Simulation summary

We ran r2SCAN+rVV10//rev-vdW-DF2 on Ni/Si-terminated NiSi(111) with adsorbed SiH3N(CH3)2 (remark: the same calculation in rev-vdW-DF2 missed its lab check on binding energies; some starts fell apart, so it may be short-lived) and found that its harmonic Gibbs free energy of adsorption at 10 Pa and 200 °C is 0.03 eV, its harmonic Gibbs free energy of adsorption at 10 Pa and 300 °C is 0.31 eV and its harmonic Gibbs free energy of adsorption at 10 Pa and 400 °C is 0.58 eV.
When NbF4 on the Si-terminated (10-12) surface of NbSi2 is calculated with r2SCAN+rVV10//rev-vdW-DF2 (remark: the same calculation in rev-vdW-DF2 missed its lab check on binding energies; some starts fell apart, so it may be short-lived), the harmonic Gibbs free energy of adsorption at 10 Pa and 200 °C is -0.91 eV, the harmonic Gibbs free energy of adsorption at 10 Pa and 300 °C is -0.64 eV and the harmonic Gibbs free energy of adsorption at 10 Pa and 400 °C is -0.37 eV.